DFT results

| crystal | case | theory | remark | change in ideal tensile strength (ITS) with respect to the undoped grain boundary [%] |
|---|---|---|---|---|
| fcc Cu Σ5(210)[001] symmetric tilt grain boundary with substitutional Al | 30-site bicrystal (narrowest width 3.6 Å, GBs 12 Å apart) with one Al per 0.14 nm² of GB, stretched normal to the GB plane at 0 K with the lateral cell vectors frozen | DFT (PBEsol) | not checked against measurements; too small to tell from the scatter between runs | -5.8 |